* Rh5PdAl4 in P4/mmm: r2SCAN C_abs/V of a small sphere in water (400–700 nm) 18 μm²/μm³, C_abs/V of a small sphere in water (700–1350 nm) 5.2 μm²/μm³
* TaVW2 in F-43m: r2SCAN C_abs/V of a small sphere in water (400–700 nm) 12 μm²/μm³, C_abs/V of a small sphere in water (700–1350 nm) 5.3 μm²/μm³